First-principles data

| formula | space group | system | theory | remark | result |
|---|---|---|---|---|---|
| GaAu2Mn | Fm-3m | using the MnRh2Ga cell parameters | r²SCAN | - | density of states within about 0.2 eV of the Fermi level 0.315 states/eV per atom; mean Fermi velocity 9.447 10⁵ m/s; spin polarisation near the Fermi level -20.93 %; shear modulus (Hill average) 37.83 GPa; elastic constant C12 288.7 GPa; elastic constant C44 110.8 GPa |
| TaMoCo6 | I4mm | - | GAM | - | density of states within about 0.2 eV of the Fermi level 1.323 states/eV per atom |
| Rh2SrSiGe | P4/nmm | - | MS1 | doubtful | density of states within about 0.2 eV of the Fermi level 0.514 states/eV per atom |
| Ag5Si | Amm2 | +3% axial strain in the [100] direction | GGA-PBEsol | - | density of states within about 0.2 eV of the Fermi level 0.310 states/eV per atom; energy relative to the unstrained cell 3.961 meV/atom; uniaxial stress, positive in tension 2.703 GPa |